Cr3Au [Pm-3n]
functional: AM05
theoretical electronic band gap: 0.00 eV

BaRh2Sn [P6_3/mmc], biaxially strained by -3% in the (10-10) plane
functional: BLYP
theoretical electronic band gap: 0.00 eV

HfCu4Zn [F-43m]
functional: DFT-HSE06
theoretical electronic band gap: 0.00 eV

Sr2YInTe4 [P2/m]
functional: DFT-r2SCAN
remark: doubtful: the gap is so narrow that the bands may be crossed or inverted
theoretical electronic band gap: 0.07 eV

V2FePt9 [P4/mmm]
functional: DFT-HSE06
theoretical electronic band gap: 0.00 eV

Ta4V6GeSi [P-3m1]
functional: SCAN
theoretical electronic band gap: 0.00 eV

Sb2Se2Te [R3m]
functional: DFT-HSE06
theoretical electronic band gap: 0.61 eV

ordered In0.25Ga0.5Al0.25As [Pm], -1.5% uniaxial strain parallel to [100]
functional: PBE0@PBE
theoretical electronic band gap: 1.73 eV

V2In [Cmcm]
functional: DFT-HSE06
theoretical electronic band gap: 0.00 eV

Si3As4 [P-43m], -4.5% uniaxial strain parallel to [111]
functional: PBE0
theoretical electronic band gap: 1.32 eV

Mg3VO4 [Cmmm]
functional: WC
theoretical electronic band gap: 1.02 eV

orthorhombic LaTiO3 [Pnma], +4.5% shear strain between [010] and [001]
functional: PBEsol+DMFT
theoretical electronic band gap: 0.00 eV
measured: unstrained LaTiO3 (orthorhombic perovskite, Pnma): band gap = 0.2 eV (Mott gap)

Ba2Ag2Te2Se [C2/m]
functional: DFT-PBEsol
theoretical electronic band gap: 1.07 eV

SrPtO3 [P6_322]
functional: GW (G₀W₀@r2SCAN)
theoretical electronic band gap: 4.11 eV

XeF4 [I4/m], at 4 GPa
functional: HSE06+D3
theoretical electronic band gap: 4.96 eV

SrCrO2 [P4/mmm]
functional: optPBE-vdW
theoretical electronic band gap: 0.00 eV

Pb2SiC [R3m]
functional: HISS
theoretical electronic band gap: 0.00 eV

Li4Bi2Al2Se3S5 [P1], on the lattice of Li4Tl2Al2Se3S5
functional: DFT-HSE06
theoretical electronic band gap: 1.85 eV

C18H10Cl2 [P-1], under an applied pressure of 3 GPa
functional: HISS
theoretical electronic band gap: 1.68 eV

C8H5ClP4 [P-1]
functional: HSE06+D3(BJ)
theoretical electronic band gap: 2.06 eV

Mn6NiBi2 [P-62m], biaxially strained by -1% in the (10-10) plane
functional: DFT-PBEsol
theoretical electronic band gap: 0.00 eV

MnFe5Al6 [P4/mmm], shear strain of +2.25% between the [110] and [001] directions
functional: DFT-PBEsol
theoretical electronic band gap: 0.00 eV

TiV2NbO8 [P2/m], under an applied pressure of 2.5 GPa
functional: DFT-HSE06
theoretical electronic band gap: 0.00 eV

SnCdSeTe [R3m], in the SnGeSeTe lattice
functional: DFT (LDA)
theoretical electronic band gap: 0.00 eV